perovskite InCrO3, (100) facet, film thickness 8.0 Å / r2SCAN+rVV10 (remark: not the ground state) / E_vac − E_CBM 4.56 eV
LaYSeS (R3m) / PET-OMat-S (machine-learned potential) / bulk modulus B 76 GPa
Ni2AuCuSn4 (P-3m1), Zn_{Sn} (next to 3 Cu and 3 Ni), 1 of 16 replaced / r2SCAN+SOC / N(E) within ~0.4 eV of E_F 0.436 states/eV per atom
NpAl3 (Pm-3m), neutral V_{Al}, 32-atom supercell, Al-rich conditions / GGA-PBEsol / formation energy E_f 2.58 eV